We ran DD-RSH-CAM on Sn on the Cd site (Sn<sub>Cd</sub>) in cubic CdMg<sub>3</sub>Te<sub>4</sub> [No. 215] (alloy with ordered site occupancies) and found that its ZPL (e⁻ capture at q = +1) is 1.76 eV, its relaxation energy for electron capture in charge state +1 is 0.45 eV, its average phonon energy for electron capture in charge state +1 is 20 meV, its HR factor S, lower limit (e⁻ capture, charge state +1) is 22.0, its classical barrier for electron capture by multiphonon emission at a center of charge +1 is 0.95 eV and its E<sub>em</sub> (radiative e⁻ capture, initial charge +1) is 1.31 eV.
When the complex formed by S on the O site and Hf on the Si site (S<sub>O</sub>–Hf<sub>Si</sub>) in alpha-quartz SiO<sub>2</sub> [No. 154] (charge -1, spin 1/2, about C1 symmetry, nucleus: O with 1 Si at 1.59 Å and 1 Hf at 1.94 Å, 1.94 Å from the atom with the most spin) is calculated with DD-PBE0 on HSE06 geometries (remark: this charge is never the stable one), the ¹⁷O isotropic hyperfine coupling constant is -8.91 MHz, the electron–nuclear dipolar coupling constant T for ¹⁷O (A∥ = A<sub>iso</sub> + 2T) is -1.31 MHz, the ¹⁷O C<sub>Q</sub> is -2.96 MHz and the net spin within the atom's Voronoi cell is 0.014 electrons.
When an ordered monolayer of the phosphonic acid C7H9O3P (R-PO(OH)2 → RPO3H* + ½ H2, R = benzyl) on clean Ir(111) single-crystal surface (areal density 3.93 nm⁻², 2-molecule supercell) is calculated with r2SCAN+rVV10 on rev-vdW-DF2 geometries (remark: not checked against measurements), the bare-surface work function Φ<sub>0</sub> is 5.64 eV.
We ran r2SCAN on r2SCAN+rVV10 geometries on a Mo atom (bonded to 6 C, and to 2 Cu of the surface) of intact adsorbed Mo(CO)6 on bare Cu<sub>2</sub>O(111) surface (adsorption density 0.81 nm⁻²) (remark: another termination may be more stable; the surface is metastable, as it has a lower form; partly dissociated, with a bond stretched by over 18%; includes a rearrangement of the slab; a bond of the surface opens) and found that its ground-state QTAIM charge of Mo is 1.34 e.